Computed values

1. Sr2Ca2I3Br5 (Cm): HLE17 theoretical band gap Eg 4.7 eV